| formula | symmetry | system | method | remark | result |
|---|---|---|---|---|---|
| rhombohedral Sb2Te3 | R-3m | interstitial Mo, in the growth that favours it most, with chemical potentials relative to the elements of -0.48 eV for Mo | r2SCAN+rVV10 with HSE06 band edges | an unsure finite-size correction; a lower state may be missing; the defect may not keep this charge in a larger cell; not checked against measurements | formation energy in the +4 charge state with the Fermi level at the valence band maximum 2.48 eV |
| NH<sub>2</sub>/NH-terminated amorphous Si<sub>3</sub>N<sub>4</sub> (4.3 NH<sub>2</sub>/nm², 4.3 NH/nm²) | - | reaction RuO4 → RuO4* (in which the surface's Si-N bond parts) at a full inhibitor layer of butylamine (bound by BuNH2 → C4H11N*; 1.7 per nm²), 1.16 nm² cell | HSE06-D3(BJ)//r2SCAN+rVV10 | not checked against measurements; from a constrained structure, not a true saddle; its edge-sharing tetrahedra may be unusually reactive; one patch of a glass that a learned potential made; the slab has a lower form | transition-state energy referenced to the reactants at infinite separation 2.56 eV; change in transition-state energy on inhibition, inhibited minus uninhibited, most favourable site on each surface 2.00 eV |
| rock salt GaN with Mg on 4.17% of the cation sites and Si on 4.17% of the cation sites | - | stress-free, one quasi-random Ga44Mg2Si2N48 cell | r²SCAN | the same calculation in r2SCAN+rVV10 missed its lab check | total energy relative to the wurtzite structure 896.2 meV per formula unit |
| diamond (C) | - | chromium in an interstitial position, neutral, 1e20 defects/cm³ | PBEsol (partly with r2SCAN force constants) + T-matrix and Boltzmann transport | the same calculation in r2SCAN missed its lab check; from a small supercell, whose images affect the defect strongly; rough, as a distortion around the defect is nearly unstable | mean inverse phonon lifetime at 4 THz from defect-induced force-constant changes alone 950 ns⁻¹; mean inverse phonon lifetime at 6 THz from defect-induced force-constant changes alone 100 ns⁻¹; mean inverse phonon lifetime at 8 THz from defect-induced force-constant changes alone 190 ns⁻¹; mean inverse phonon lifetime at 12 THz from defect-induced force-constant changes alone 170 ns⁻¹; mean inverse phonon lifetime at 16 THz from defect-induced force-constant changes alone 210 ns⁻¹; mean inverse phonon lifetime at 24 THz from defect-induced force-constant changes alone 210 ns⁻¹ |
| Cu2O(100) with 5.6 bridging OH per nm² (a model of copper's native oxide) | - | reaction O-[C6H11]* + Hf(NMe2)4 → O-Hf(NMe2)3* + [C6H11]NMe2 (Hf(NMe2)4 = tetrakis(dimethylamido)hafnium) at a full inhibitor layer of 3-hexyne (bound by hexyne + H* → C6H11*; 2.8 per nm²), less one molecule per cell,, 1.43 nm² cell | HSE06-D3(BJ)//r2SCAN+rVV10 | not checked against measurements; an unconfirmed saddle | transition-state energy referenced to the reactants at infinite separation 1.10 eV; transition-state energy relative to the adsorbed state 1.99 eV |
| gas-phase dissociation ZrCp(NH2) → Zr(NH2) + Cp | - | - | r2SCAN-D4//ωB97X-D3(BJ) | not checked against measurements; a ground state's spin is unsure | D_0 4.56 eV |
| initially bare GaN(10-10), after adsorbing 4.1 HCl per nm² | - | 0.99 nm² cell | r2SCAN+rVV10 | - | q_Ga from Bader analysis before modification, averaged over surface Ga that will bond to 1 added Cl 1.55 e; post-modification mean Bader charge of surface Ga bound to 1 added Cl 1.68 e; avg. Ga-N back bond length, surface before modification, intact bonds, surface Ga with 1 added Cl 1.867 Å; average length of the unbroken Ga–N back bonds after surface modification, for surface Ga atoms with 1 added Cl attached 1.939 Å |
| gas-phase reaction BiH2(NiPr2) → BiH + HNiPr2 | - | - | ωB97M-V//PBE0-D3(BJ) | not checked against measurements; the products need a change of spin | enthalpy of activation at 298 K (one step) 134.2 kJ mol⁻¹; Gibbs free energy of activation at 298 K and 1 bar (one step) 135 kJ mol⁻¹; Gibbs free energy of activation at 500 K and 1 bar (one step) 136 kJ mol⁻¹; Gibbs free energy of activation at 700 K and 1 bar (one step) 137 kJ mol⁻¹ |